When K2CuSb (Cmcm) is calculated with r2SCAN, the magnetization M is 0.00 μB/atom.

When Sm2TlH2 (I4/mmm) is calculated with r2SCAN (remark: 4f moments left out), the magnetization M is 0.00 μB/atom.

We ran r2SCAN on Zr$_4$Os (I4/m) and found that its magnetization M is 0.00 μB/atom.

When RbY$_3$Te$_4$ (P6$_3$/mmc) is calculated with r2SCAN+rVV10, the magnetization M is 0.00 μB/atom.

When Cu$_7$Ag$_3$ (P4/mmm) is calculated with r2SCAN+rVV10, the magnetization M is 0.00 μB/atom.

When lithium niobite (LiNbO$_2$) is calculated with HSE06, the magnetization M is 0.00 μB/atom.

We ran rev-vdW-DF2 on Th$_2$SBr$_2$ (R$\bar{3}$m) and found that its magnetization M is 0.00 μB/atom.

When Pr3SbTe2 (C2/m) is calculated with r2SCAN+rVV10 (remark: 4f moments left out), the magnetization M is 0.00 μB/atom.

When 24R-carborundum (R3m) is calculated with r2SCAN+rVV10, the magnetization M is 0.00 μB/atom.

We ran r2SCAN+rVV10 on Na$_4$SnO$_3$ (Cc) and found that its magnetization M is 0.00 μB/atom.

When niobium(IV) telluride (P6$_3$mc) is calculated with r2SCAN+D4 (remark: the magnetic order is undecided), the magnetization M is 0.00 μB/atom.

When Dy4CoCu3 (Pmm2) is calculated with r2SCAN (remark: 4f moments left out; the magnetic order is undecided), the magnetization M is 0.00 μB/atom.

When vanadium digermanide (P6$_2$22) is calculated with r2SCAN, the magnetization M is 0.14 μB/atom.

When PaAs$_2$ (P4/nmm) is calculated with r2SCAN+rVV10, the magnetization M is 0.00 μB/atom.

We ran r2SCAN on ZB indium monophosphide and found that its magnetization M is 0.00 μB/atom.

We ran r2SCAN+rVV10 on BaBS3 (Pnnm) and found that its magnetization M is 0.00 μB/atom.